DFT results

[GGA-PBEsol] AlMoTi2 (P4/mmm): bulk modulus = 146 GPa
[HLE16] ZnMgGeO4 (Imma) (remark: doubtful): hole mass (harmonic mean over directions) = 1.938 m_e
[DFT-LDA] SnSiGe2 (P3m1), +4.5% uniaxial strain along [1-100]: volume = 24.4 Å³/atom
[CHGNet 0.3.0 (machine-learned potential)] Hf3CO2 (Immm), +1% biaxial strain in the (001) plane: volume = 12.6 Å³/atom
[vdW-DF-C09] MoGeC2 (P3m1): density of states within about 0.2 eV of the Fermi level = 0.427 states/eV per atom
[r²SCAN] MgSiO3 ilmenite (remark: doubtful: two programs disagree under PBEsol): birefringence (extraordinary less ordinary index) = -0.029 [observed: MgSiO3 (enstatite, Pbca): size of the birefringence = 0.009 (single crystal, at 589 nm, natural gem mineral)]
[MACE-MPA-0 (machine-learned potential)] Hf2Hg3Cs2S8 (P-1): shear modulus (Hill average) = 5.92 GPa, Young's modulus (Hill average) = 14.86 GPa, Poisson's ratio (Hill average) = 0.256, longitudinal speed of sound in a polycrystal = 1.883 km/s, transverse speed of sound in a polycrystal = 1.078 km/s, elastic Debye temperature = 112.1 K
[HSE] NbTaGe (Fmmm): density of states within about 0.2 eV of the Fermi level = 0.473 states/eV per atom